added Ca atom in a-La<sub>2</sub>Si<sub>2</sub>O<sub>7</sub>, total charge +2, sample mean over the set of cells
functional: HSE06 on r2SCAN geometries
remark: not checked against measurements; a learned potential made the glass
migration barrier over 10 Å from the lowest-energy site: 2.18 eV

added Co atom in a-AlN, total charge +1, sample mean over the set of cells
functional: PBEsol on r2SCAN geometries
remark: not checked against measurements; a learned potential made the glass; a saddle is unconfirmed
migration barrier over 10 Å from the lowest-energy site: 2.36 eV

added Co atom in a-WO<sub>3</sub>, total charge +3, sample mean over the set of cells
functional: DD-PBE0 on r2SCAN geometries
remark: not checked against measurements; a learned potential made the glass; a saddle is unconfirmed; a lower path may be missing
migration barrier over 10 Å from the lowest-energy site: 2.87 eV

Au dissolved interstitially in amorphous silicon nitride SiN:H with 20% H, total charge +1, sample mean over the set of cells
functional: DFT (r2SCAN)
remark: not checked against measurements; the glass is a bond-switching model; the guest binds to a flaw of the glass in some cells
migration barrier over 10 Å from the lowest-energy site: 2.26 eV

added Ti atom in a-HfAl<sub>2</sub>O<sub>5</sub>, total charge +4, sample mean over the set of cells
functional: r2SCAN+rVV10 on r2SCAN geometries
remark: not checked against measurements; a learned potential made the glass; a lower path may be missing
migration barrier over 10 Å from the lowest-energy site: 4.95 eV

added Li atom in a-HfAl<sub>2</sub>O<sub>5</sub>, total charge +1, sample mean over the set of cells
functional: PBEsol on r2SCAN geometries
remark: not checked against measurements; a learned potential made the glass
migration barrier over 10 Å from the lowest-energy site: 1.84 eV

extra tungsten atom in organosilicate glass (SiCOH) with one methyl group per three Si, total charge 0, sample mean over the set of cells
functional: PBEsol on r2SCAN geometries
remark: not checked against measurements; the glass is a bond-switching model; an electronic state is unsure; a saddle is unconfirmed; a lower path may be missing
migration barrier over 10 Å from the lowest-energy site: 3.45 eV

extra cobalt atom in CH<sub>2</sub>-bridged organosilicate glass (SiCOH) with a CH<sub>2</sub> bridge fraction of 0.25, total charge +1, sample mean over the set of cells
functional: DD-PBE0 on r2SCAN geometries
remark: not checked against measurements; the glass is a bond-switching model
migration barrier over 10 Å from the lowest-energy site: 0.65 eV